Calculated properties

| formula | case | theory | remark | mean θ_tilt (tail axis to surface normal) [deg] |
|---|---|---|---|---|
| bare RuAl(110) surface | ordered monolayer of the sulfonic acid C10H5F17O3S (R-SO3H → RSO3* + ½ H2, R = 1H,1H,2H,2H-perfluorodecyl), molecular coverage 3.19 nm⁻², 2 per periodic cell | rev-vdW-DF2 | this kind of calculation missed its lab check; r2SCAN+rVV10's magnetism here may be an artefact; such tilts were far too large | 37.5 |
| bare θ-TaN(0001), ending in Ta | ordered monolayer of the thiol C6H6S (R-SH → RS* + ½ H2, R = phenyl), 3.84 molecules per nm², 2 per cell | rev-vdW-DF2 | this kind of calculation missed its lab check; such tilts were far too large; a ring has leant over, and binds through its carbons | 47.5 |
| bare Rh(111) | ordered monolayer of the alcohol C8H18O (R-OH → RO* + ½ H2, R = octyl), 4.6 molecules per nm², 2 per cell | rev-vdW-DF2 | this kind of calculation missed its lab check; such tilts were far too large | 36.5 |
| pristine Ta(110) | ordered monolayer of the alkyne C20H38 (R-C≡CH → RCC* + ½ H2, R = octadecyl), molecular coverage 5.21 nm⁻², 2 per periodic cell | rev-vdW-DF2 | this kind of calculation missed its lab check; such tilts were far too large | 23.5 |
| pristine Nb(110) | ordered monolayer of the amine C4H11N (R-NH2 → RNH2*, R = butyl), molecular coverage 3.72 nm⁻², 2 per periodic cell | rev-vdW-DF2 | this kind of calculation missed its lab check; such tilts were far too large | 58 |